## CSiO4 (I41md, No. 109), +1.2% uniaxial strain along [110]
PET-OMat-S (machine-learned potential) results
energy relative to the unstrained structure: 0.431 meV atom⁻¹
tension-positive uniaxial stress: 1.177 GPa

## Ge2Bi2Te5 (Cm), +1% biaxial strain in the (010) plane
DFT-PBEsol results
remark: doubtful: the gap is so narrow that the bands may be inverted
hole effective mass mh* harmonically averaged over directions: 0.213 m₀

## FeMo2 (P-3m1, No. 164), P-3m1 order with 67% unlike pairs
DFT (LDA) results
density of states N(E) averaged over approximately EF ± 0.4 eV: 1.070 states/eV per atom
spin polarization P close to the Fermi level: 24.53 %
largest atomic spin magnetic moment: 1.710 μB

## LaLuO3 (P3m1, No. 156), +6.75% shear strain between [0001] and [1-100]
DFT-PBE results
mean nearest-neighbour (NN) spacing: 2.256 Å
longest O bond length in the first coordination shell: 3.159 Å

## LiCu7O4 (P2/m, No. 10)
WC results
formation energy: -0.6 eV per atom

## Al2GaP3 (Cm, No. 8)
GFN1-xTB (tight binding) results
volume per atom: 22 Å³/atom

## K4ZnAs2 (R-3m, No. 166)
DFT-PBEsol results
single-crystal elastic constant C33: 41.16 GPa
single-crystal elastic constant C44: 4.39 GPa
νH: 0.293
longitudinal wave speed cL in a polycrystal: 3.311 km s⁻¹
transverse sound velocity vt of the polycrystalline aggregate: 1.790 km s⁻¹
Debye temperature derived from elastic moduli: 180.8 K

## cyclododecasulfur (S)
DFT-r2SCAN results
remark: doubtful: it includes the strain energy of another functional's geometry
E − E(R-3): -40.91 meV atom⁻¹

## spinel CdCr2O4 (Fd-3m)
rSCAN results
total magnetic moment per atom: 0.9 μ_B/atom

## CdPb3Te4 (Pm-3m, No. 221)
DFT-PBEsol results
volume per atom: 32 Å³/atom

## MnFe2CoNi8 (P4/mmm, No. 123), -3% uniaxial strain along [001]
DFT-PBE results
mean transverse normal strain: 1.178 %

## high tridymite (SiO2)
DFT (LDA) results
remark: doubtful
hole effective mass mh* harmonically averaged over directions: 1.439 m₀